Compound, Space group, experiment, Functional, Theoretical band gap [eV]
Rb2PtCl4, P4/mmm, -, PBEsol, 1.88
cubic SrHfO3, Pm-3m, band gap 6.1 eV (cubic perovskite), PBE, 3.79